| crystal | case | functional | remark | stable charge state q at E$_{F}$ = E$_{V}$ (amorphous HfO$_{2}$) [e] | stable charge state with the Fermi level at the conduction band minimum of a-HfO$_{2}$ [e] |
|---|---|---|---|---|---|
| oxygen interstitial near the heterointerface of an amorphous HfO$_{2}$ film on amorphous Al$_{2}$O$_{3}$ | 0.1 Å into the amorphous Al2O3 from interface 2, bonded to 1 Al + 2 Hf + 1 O at charge 0, bonded to 1 Al + 2 Hf at charge -2 | hybrid DFT (HSE06) | one site in one model; shallow levels aren't counted | 0.00 | -2 |